Simulation summary

GGA-PBE predicts that Ca6N2AsP (space group Pmn21) (remark: doubtful: it includes the strain energy of another functional's geometry) has an alloy formation enthalpy from the Pnma parent compounds Ca3NAs and Ca3NP of 2.231 meV/atom.